r²SCAN+rVV10 gives an F atom (bonded to 3 In of the surface) of reacted ClF3 (split into ClF2 (on In and O) and F (on In)) on bare bixbyite In2O3(111) (coverage 0.56 per nm²) (remark: other products may be lower) a shortest adsorbate–surface F–In distance of 2.26 Å, a longest adsorbate–surface F–In bond of 2.34 Å and a height z (z = 0 at the top heavy atom of the adsorbate-free surface) of 0.1 Å.
r²SCAN predicts that a C_O center in polar orthorhombic HfO2 [Pca21, No. 29] (charge +1, at a 4-fold site of O, C1 symmetry, local vibrational mode: the only one, mainly a stretch of O-C) (remark: its lab check passed, but had no case like this) has a ν_harm of 909 1/cm, a harmonic vibrational wavenumber after ¹²C → ¹³C isotopic substitution of the defect's C of 887 1/cm and a harmonic vibrational frequency with ¹⁸O substituted for ¹⁶O at an O site 1.46 Å from the defect C atom of 892 1/cm.
HISS predicts that Sc on Zn's site in ZnTe [F-43m] (net spin 0 μB at charge +1 and 1 μB at charge 0) (remark: this method missed its lab check) has a (0/+) charge transition level above the VBM of 1.67 eV and a (0/+) charge transition level below the CBM of 0.96 eV.
harmonic transition-state theory on RPBE//rev-vdW-DF2 predicts that the reaction Ir(MeCp)(chd)* → Ir(cyclo[CH2CHCHCHCHCH])(MeCp)* + H* on Ir(211) precovered with 7.7 CO per nm² (1.82 nm² cell, chd: 1,3-cyclohexadiene) (remark: an adsorbate's ring lies on the surface, and has nearly left its metal; may be too fast, as any rise to the separated fragments isn't counted; the reactant is unbound in this method, so this means little) has a log10 of the forward rate coefficient in s⁻¹ at 200 °C of 12.8, a log10 of the forward rate coefficient in s⁻¹ at 300 °C of 12.8 and a log10 of the forward rate coefficient in s⁻¹ at 400 °C of 12.8.
HSE gives the (Ge_Zr + O_i) complex in m-ZrO2 (charge +1, spin 1/2, about C1 symmetry, nucleus: O with 1 O at 1.32 Å and 2 Zr at 2.21 to 2.84 Å, part of the defect and with the most spin) a smallest-magnitude principal value of the ¹⁷O hyperfine tensor of 41.1 MHz, a ¹⁷O principal hyperfine coupling constant (middle by magnitude) of 45.7 MHz, a ¹⁷O A-tensor eigenvalue of largest magnitude of -204 MHz and a core spin-polarisation contribution to A_iso(¹⁷O) of 67.9 MHz.
DD-PBE0 on HSE06 geometries gives S on N's site next to a vacancy of N in wurtzite AlN [P63mc] (charge +1, spin 1/2, about C1 symmetry, nucleus: Al with 3 N at 1.88 to 1.90 Å, 2.67 Å from the atom with the most spin) (remark: the isotropic part lacks core polarization) a ²⁷Al Fermi contact coupling A_iso of 119 MHz and a ²⁷Al dipolar hyperfine coupling b (A∥ = a_iso + 2b) of 15.0 MHz.
HSE gives the (Ga_Al + Si_Al) complex in theta-Al2O3 (charge 0, spin 1/2, on the Al site with 4 O at a mean 1.77 Å and the Al site with 4 O at a mean 1.77 Å, about C1 symmetry, nucleus: O with 2 Al at 1.82 to 1.83 Å and 1 Ga at 1.84 Å, 3.34 Å from the atom with the most spin) (remark: this charge is never the stable one) a PAW-sphere p spin population of the atom of 0.040 electrons.
HISS gives H at an interstitial site in amorphous In-Si oxide (In:Si = 14:1 at. ratio) (avg. over sites) (remark: a learned potential made the glass; not checked against measurements) a (+1/-1) CTL below the CBM (hydridic H only at charge -1) of -1.07 eV.
r²SCAN+rVV10//rev-vdW-DF2 gives HI/Ru(0001) precovered with tmm at a density of 2.9 nm⁻² (1.02 nm² cell, tmm: trimethylenemethane) (remark: the same calculation in rev-vdW-DF2 missed its lab check on clean surfaces) an energy of adsorption (negative = exothermic) of -0.24 eV.
HSE06 (relaxed in HSE06) gives oxygen interstitial (O_i) in amorphous Ga2O3 (at a site where it rests at charge 0 as a peroxide ion, with O bonded to Ga at 1.93 Å, Ga at 1.95 Å, and O bonded to Ga at 1.93 Å, Fermi level at the conduction band minimum, against ½O2) (remark: a learned potential made the glass; not checked against measurements, and a related check on crystals missed; one site in one model; includes a lasting rearrangement of the glass) a formation energy in charge state -1 of -0.24 eV and a formation energy in charge state -2 of -2.22 eV.
r²SCAN gives a Zn atom (neighbours O at 2.05, 2.07, 2.15, 2.20 and 2.46 Å; nearest metal Ga at 2.77 Å; 3.36 Å from the defect) at an O vacancy holding one H (charge 0; as H on metal; the missing O was bonded to 2 In and 1 Ga; nearest metals Ga at 1.7 Å, In at 2.0 Å, In at 2.4 Å, Ga at 3.3 Å and Zn at 3.4 Å) in amorphous InGaZnO4 generated with a cooling rate of 3 K/ps (remark: a learned potential made the glass; it may ionize in a larger cell; this form is never the stable one in HSE06) a s-orbital spin population in the atom's PAW sphere of 0.035 electrons, an atomic p spin population (PAW sphere) of 0.028 electrons and an on-site d spin population (PAW sphere) of 0.017 electrons.
rev-vdW-DF2 predicts that the reaction Ni(CH2CHCH2)2* → Ni(CH2CHCH2)* + CH2CHCH2* on Ni-terminated δ-Ni2Si(100) (axes b < a < c) precovered with 4.8 I per nm² (simulation cell of 1.05 nm² in the surface plane) (remark: this method missed its lab check on clean surfaces' barriers; close to its periodic image, so may depend on the cell's size; the layer rearranges into a higher form than its reference, and a lower one may exist) has an activation barrier relative to the adsorbed reactant of 0.37 eV.